crystal  symmetry  case  experimental value  theory  remark  result
BeAl2C2  P-3m1  -  -  TPSS  -  directionally averaged hole effective mass (harmonic mean) 0.519 mₑ
TiSiC2  R3m  -  -  PBEsol  -  directionally averaged hole effective mass (harmonic mean) 1.373 mₑ; G_VRH 64.17 GPa; Hill Young's modulus E_H 173.0 GPa; elastic tensor component C11 349.7 GPa; elastic tensor component C12 112.9 GPa
β-SiC  -  +5.4% shear strain between [001] and [110]  unstrained SiC (3C, F-43m): hole mass = 0.45 m_e  PBEsol  -  directionally averaged hole effective mass (harmonic mean) 0.519 mₑ; strain energy per atom 22.96 meV per atom; shearing stress (τ) 13.15 GPa
tetragonal BaO2  -  at 7.5 GPa  -  LDA  -  directionally averaged hole effective mass (harmonic mean) 2.811 mₑ
antifluorite Li2S  -  -  -  PBEsol  -  directionally averaged hole effective mass (harmonic mean) 0.698 mₑ; G_VRH 33.62 GPa; Hill Young's modulus E_H 79.66 GPa; elastic tensor component C11 85.85 GPa; elastic tensor component C12 20.22 GPa
cubic AlAs  -  -2.4% uniaxial strain along [110]  -  LDA  -  directionally averaged hole effective mass (harmonic mean) 0.230 mₑ
rock-salt SrS  Fm-3m  -0.75% biaxial strain in the (001) plane  -  PBE+D3(BJ)  -  directionally averaged hole effective mass (harmonic mean) 0.527 mₑ; strain energy per atom 1.564 meV per atom; average in-plane stress (tensile positive) -1.075 GPa
KTaO3  Pm-3m  -1.2% biaxial strain in the (001) plane  -  WC  doubtful  directionally averaged hole effective mass (harmonic mean) 1.441 mₑ
NaTlO2  R-3m  -  -  PBEsol  -  directionally averaged hole effective mass (harmonic mean) 1.096 mₑ
AlBP2  P3m1  -  -  LDA  -  directionally averaged hole effective mass (harmonic mean) 0.407 mₑ
YGaN2  P-4m2  -2% biaxial strain in the (001) plane  -  LDA  -  directionally averaged hole effective mass (harmonic mean) 1.313 mₑ
HfSiC2  P3m1  -  -  TASK  -  directionally averaged hole effective mass (harmonic mean) 1.069 mₑ